DFT (PBEsol) gives SnHgZn2S4 (I-42m, no. 121) a formation energy from the elements of -0.43 eV/atom.
SCAN gives TiNb2NiCu6 (P4mm) (remark: doubtful: it includes the strain energy of another functional's geometry) a formation energy from the elements of -0.02 eV/atom.
DFT (LDA) gives Ta2W3Pb (Cmmm) (remark: doubtful: it includes the strain energy of another functional's geometry) a formation energy from the elements of 0.36 eV/atom.
DFT (LDA) gives WFePt6 (P4/mmm, no. 123) (remark: doubtful: it includes the strain energy of another functional's geometry) a formation energy from the elements of -0.20 eV/atom.
WC gives FePt6Zn (P4/mmm, no. 123) (remark: doubtful: it includes the strain energy of another functional's geometry) a formation energy from the elements of -0.26 eV/atom.
PET-OMat-S (machine-learned potential) predicts that Ba2Pd3As3 (Immm, no. 71) has a formation energy from the elements of -0.82 eV/atom.
DFT (LDA) gives AlGaNAs (Pmm2) (remark: doubtful: it includes the strain energy of another functional's geometry) a formation energy from the elements of -0.45 eV/atom.
hybrid DFT (HSE06) gives Fe3As (Pm-3n) (remark: doubtful: it includes the strain energy of another functional's geometry) a formation energy from the elements of -0.06 eV/atom.
hybrid DFT (HSE06) gives GaAlNSb (Cm, no. 8) (Cm atomic arrangement with 58% mixed pairs) (remark: doubtful: it includes the strain energy of another functional's geometry) a formation energy from the elements of -0.26 eV/atom.
DFT (r2SCAN) predicts that RbCuFeTe2 (I-4m2, no. 119) (remark: not the ground state; doubtful: the run may have ended in a false, metastable or unconverged electronic or spin state) has a formation energy from the elements of -0.45 eV/atom.
PET-OMat-S (machine-learned potential) predicts that In8P3Sb5 (Cm, no. 8) (Cm atomic arrangement with 46% mixed pairs) has a formation energy from the elements of -0.12 eV/atom.
PET-OMat-S+D3(BJ) (machine-learned potential) gives MgSc2Se4 (I-4, no. 82) a formation energy from the elements of -1.32 eV/atom.